Computed values

## amorphous InGaZnO4 of low density (4.75 g/cm³), O atom (bonded to 2 Ga and 2 Zn; 2.83 Å from the defect) at an O vacancy holding two H (charge 0; as two H on metals; the missing O was bonded to 1 In, 1 Ga and 1 Zn; nearest metals Ga at 2.0 Å, Zn at 2.2 Å, In at 2.2 Å, Ga at 3.0 Å and Zn at 3.7 Å)
LAK on r2SCAN geometries results
remark: such values missed their lab check; a learned potential made the glass
electric quadrupole coupling constant C_Q of the O-17 nucleus: 2.69 MHz